First-principles data

At the HSE06 hybrid DFT level, Pb3Mg2Se5 (space group R-3m) (+2% biaxial strain in the (11-20) plane) shows an out-of-plane strain ε⊥ for the (11-20) orientation of -1.671 %.
At the r2SCAN meta-GGA level, MgAu₂Ga (space group P6₃/mmc) (biaxial ε∥ = +1.5%, (11-20) plane) shows an out-of-plane strain ε⊥ for the (11-20) orientation of -1.454 %.
According to r2SCAN meta-GGA, MgHg₇S₄Se₄ (space group P3m1) (biaxial ε∥ = +1.2%, (11-20) plane) has an out-of-plane strain ε⊥ for the (11-20) orientation of -1.388 %.
At the HSE06 hybrid DFT level, CaZrSeO₆ (space group P312) (biaxial ε∥ = +0.8%, (11-20) plane) shows an out-of-plane strain ε⊥ for the (11-20) orientation of -0.585 %.
At the r2SCAN meta-GGA level, Hf₄AlC₃ (space group P6₃/mmc) (biaxial ε∥ = -1%, (11-20) plane) shows an out-of-plane strain ε⊥ for the (11-20) orientation of 0.460 %.
According to r2SCAN meta-GGA, Ti₄InN₂S (space group P-6m2) (biaxial ε∥ = +1.2%, (11-20) plane) has an out-of-plane strain ε⊥ for the (11-20) orientation of -0.728 %.
According to HSE06 hybrid DFT, SnCd₃STe₃ (space group P3m1) (biaxial ε∥ = -1.6%, (11-20) plane) has an out-of-plane strain ε⊥ for the (11-20) orientation of 1.679 %.
According to DFT (PBEsol), Co₈NiAg (space group P3m1) (biaxial ε∥ = +3%, (11-20) plane) has an out-of-plane strain ε⊥ for the (11-20) orientation of -1.955 %.
According to r2SCAN meta-GGA, YZnPb (space group P6₃/mmc) (biaxial ε∥ = -0.75%, (11-20) plane) has an out-of-plane strain ε⊥ for the (11-20) orientation of 0.494 %.
According to HSE06 hybrid DFT, MoWN₄ (space group P-6m2) (biaxial ε∥ = +1%, (11-20) plane) has an out-of-plane strain ε⊥ for the (11-20) orientation of -0.632 %.
According to r2SCAN meta-GGA, Ca₂TiRh₃ (space group R-3m) (biaxial ε∥ = +2.4%, (11-20) plane) has an out-of-plane strain ε⊥ for the (11-20) orientation of -1.919 %.
According to r2SCAN meta-GGA, BaRh3Sn2 (space group P6/mmm) (-2% biaxial strain in the (11-20) plane) has an out-of-plane strain ε⊥ for the (11-20) orientation of 1.843 %.
At the r2SCAN meta-GGA level, LiNbO3-type ZnGeO₃ (biaxial ε∥ = -0.8%, (11-20) plane) shows an out-of-plane strain ε⊥ for the (11-20) orientation of 0.561 %.
At the DFT (PBEsol) level, SiC (space group P3m1) (biaxial ε∥ = +1%, (11-20) plane) shows an out-of-plane strain ε⊥ for the (11-20) orientation of -0.310 %.
According to r2SCAN meta-GGA, AuNi₂InSn₄ (space group P-3m1) (biaxial ε∥ = +0.5%, (11-20) plane) has an out-of-plane strain ε⊥ for the (11-20) orientation of -0.434 %.
According to r2SCAN meta-GGA, Sn₆GeSi₅ (space group P3m1) (biaxial ε∥ = +1.5%, (11-20) plane) has an out-of-plane strain ε⊥ for the (11-20) orientation of -1.115 %.